Computed values

Formula  Space group  Functional  Result  observed
PbSnS3  P4/mbm, tetragonal  DFT (r2SCAN)  density ρ 5.880 g/cc; average distance from each atom to its closest neighbor 2.643 angstrom; lattice parameter a 6.744 angstrom; unit-cell edge length c 5.242 angstrom; ⟨dNN⟩ (S site, 2-fold coordination) 2.543 angstrom  PbSnS3 (orthorhombic, Pnma): density = 6.01 g/cm³ (calculated from X-ray cell)
Ba3Co2O6  I4/mmm  DFT (r2SCAN)  density ρ 6.294 g/cc; average distance from each atom to its closest neighbor 2.180 angstrom; lattice parameter a 3.902 angstrom; unit-cell edge length c 21.69 angstrom; ⟨dNN⟩ (Co site, 5-fold coordination) 1.972 angstrom  -